Computed values

Formula & Space group & System & Functional & Result \\
\hline
tetragonal SnGe$_{2}$O$_{3}$ & P4/mmm & - & r2SCAN+rVV10 & density of states within about 0.4 eV of the Fermi level 0.241 states/eV per atom \\
layered hexagonal AlN & P63/mmc & started as P63/mmc & AM05 & energy relative to the wurtzite structure 88.30 meV/atom \\
monoclinic magnesium metastannate (MgSnO$_{3}$) & C2/m & - & DFT-PBEsol & energy of formation -2.11 eV/atom \\
monoclinic GeSi$_{7}$ & Cm & - & DFT-HSE06 & calculated band gap 1.16 eV \\
trigonal CdHgCa$_{2}$S$_{4}$ & P3m1 & - & MACE-MPA-0 (machine-learned potential) & bulk modulus 40 GPa \\
hexagonal Ta$_{2}$Co$_{3}$Si & P6$_{3}$/mmc & - & DFT-PBE & largest spin moment on one atom 0.000 μB \\
SnPbGeSi3N8 & Pm & +2% biaxial strain in the (001) plane, other dimensions held & DFT-PBE & energy relative to the unstrained cell 8.398 meV/atom; mean in-plane stress, positive in tension 5.276 GPa \\
LiPb2O6I & Fm-3m & - & DFT-PBEsol & mean electron mass 0.85 m_e \\
orthorhombic LaSbN$_{2}$Br$_{2}$ & Pmm2 & - & PBE+D4 & volume 24.6 Å³/atom \\
trigonal Cu$_{2}$NCl & P3m1 & - & AM05 & net moment 0.18 μB/atom \\
NiInSn & F-43m & - & WC & density of states within about 0.2 eV of the Fermi level 0.371 states/eV per atom; mean Fermi velocity 9.272 10⁵ m/s \\
monoclinic CoPt$_{3}$GeSi$_{3}$ & Pm & - & DFT-PBE & shortest distance from Ge to its first shell of neighbours 2.374 Å; longest distance from Ge to its first shell of neighbours 2.772 Å \\